Q: What does rev-vdW-DF2 give for inward diffusion of S at the N-terminated ε-TaN(10-11) surface (1.2 S/nm², surface → subsurface (2.15–4.3 Å), most stable sites) (remark: not checked against measurements; rough, as the saddle is mainly a motion of other atoms; the saddle leads to a state with a displaced host atom)?
A: The zero-point energy correction to the barrier is 0.02 eV and the pre-exponential factor at 300 °C is 1.5e+12 s⁻¹.

Task: estimate the rev-vdW-DF2 result for inward F transport at the tetragonal MoSi2(110) surface terminated by both Mo and Si (the most weakly bound atom of an adsorbed layer of 5.6 F atoms/nm² (3 per cell), with the others left on the surface, from its most stable site on the surface to that 2.15 to 4.3 Å deep) (remark: not checked against measurements; a lower route may have been missed; rough, as the saddle is mainly a motion of other atoms; the saddle leads to a state with a displaced host atom).
Answer: zero-point energy correction to the barrier 0 eV and pre-exponential factor at 300 °C 1.2e+12 s⁻¹